Computed values

intermetallic BaPt4Al4 (space group P4/nmm, #129) / r2SCAN meta-GGA / formation energy: -0.97 eV per atom
Y2TeO6 (space group P2_12_12_1, #19) / r2SCAN meta-GGA / formation energy: -2.79 eV per atom
BaHf20Se12 (space group P2/m) / r2SCAN meta-GGA / formation energy: -1.02 eV per atom
AlSiCN (space group P3m1) / r2SCAN meta-GGA / formation energy: -0.94 eV per atom
tantalum tungsten silicide (Ta2WSi) (space group P4_2/nbc, #133) / r2SCAN meta-GGA / formation energy: -0.38 eV per atom
TaSbO4F2 (space group Pnma, #62) / r2SCAN+rVV10 / formation energy: -2.52 eV per atom
La16ThScZn18Si18 (space group P-6, #174) / r2SCAN meta-GGA / formation energy: -0.70 eV per atom
AlB2-type ThNi2 / r2SCAN meta-GGA / formation energy: -0.37 eV per atom
Be6BN4 (space group P-3m1, #164) / r2SCAN meta-GGA / formation energy: -0.85 eV per atom
Sc2Sn3Br12 (space group P21/m) / r2SCAN meta-GGA / formation energy: -1.34 eV per atom
nickel copper germanide (Ni7CuGe4) (space group Pm, #6) / r2SCAN meta-GGA / formation energy: -0.21 eV per atom
BPO4NH3 (space group P3) / r2SCAN+D4 / formation energy: -1.69 eV per atom